Simulation summary

Task: estimate the r²SCAN result for SmIrIn (space group P-62m).
Answer: formation energy -0.8 eV/atom

Q: What does r²SCAN give for Sr16Sn7PoO32 (space group P2/m)?
A: The formation energy is -2.6 eV/atom.

Task: estimate the r²SCAN result for Ag<sub>4</sub>PbHgZn<sub>4</sub>(AsO<sub>4</sub>)<sub>6</sub> (space group C2).
Answer: formation energy -1.2 eV/atom

Q: What does B3LYP give for Cu<sub>16</sub>RuSi<sub>7</sub>O<sub>24</sub> (space group P1)?
A: The formation energy is -1.6 eV/atom.